Computed values

[r2SCAN] grain boundary diffusion of Mn along the Σ5 (310)[001] symmetric tilt grain boundary in fcc Ir (remark: this method missed its lab check; may depend on the cell's width): Ea along [001], with any defect formation energy included = 2.27 eV, change in diffusion activation energy from bulk to boundary (direction of lowest activation energy) = -2.01 eV, Qgb,min − Q_bulk + E_seg = -2.24 eV
[transition-state theory on r²SCAN+rVV10] a-Si3N4 surface model with 4.3 NH2 sites and 4.3 NH sites per nm², etch step (*N)3SiF + HCl(g) → (*N)2SiClF + *NH (HCl breaking the Si-N back bond), site: Si, initial bonds: F 1.61 Å, N 1.74 Å, N 1.74 Å, N 1.75 Å, bond broken: 1.74 Å, cell area: 1.16 nm² (remark: this method missed its lab check on barriers; a higher saddle may lie on the way; its edge-sharing tetrahedra may be unusually reactive; one patch of a glass that a learned potential made; one site of one small amorphous model; the saddle covers only a later part of the step; the surface is metastable, as it has a lower form): base-10 logarithm of the reaction rate in s⁻¹ per unoccupied site, starting from the gaseous reactant at 1 Torr and 250 °C = -10.6, base-10 logarithm of the reaction rate in s⁻¹ per unoccupied site, starting from the gaseous reactant at 1 Torr and 600 °C = -5.5
[HSE06 on r²SCAN geometries] a-InGaZnO4 (low density, 4.75 g/cc), Zn atom (bonded to 4 O; 2.75 Å from the defect) at interstitial H (charge -1; as a hydroxyl; nearest metals In at 2.5 Å, Zn at 2.7 Å, Zn at 2.7 Å, In at 3.6 Å and Ga at 3.6 Å) (remark: such values missed their lab check; a learned potential made the glass; metals trap two of the electrons, and in HSE06 such forms are almost never as stable as charge +1): electric quadrupole interaction constant C_Q(⁶⁷Zn) = 35.7 MHz
[transition-state theory on r²SCAN+rVV10] amorphous SiO2 of ordinary density, built by bond switching, one NO molecule, at one cell's bottleneck, centred 2.48 Å from the nearest atom of the undisturbed glass, closest contact O to O 2.63 Å (remark: not checked against measurements; the glass is a bond-switching model; the search can miss sites where the gas takes an electron or reacts; uncertain by an order of magnitude or more; a real film may be far more permeable): log_10 of the 25 °C dilute-gas permeability through that cell, expressed in mol s⁻¹ m⁻¹ Pa⁻¹ = -16.1, log_10 of the 200 °C dilute-gas permeability through that cell, expressed in mol s⁻¹ m⁻¹ Pa⁻¹ = -15.5, log_10 of the 400 °C dilute-gas permeability through that cell, expressed in mol s⁻¹ m⁻¹ Pa⁻¹ = -15.2, log_10 of the 900 °C dilute-gas permeability through that cell, expressed in mol s⁻¹ m⁻¹ Pa⁻¹ = -14.7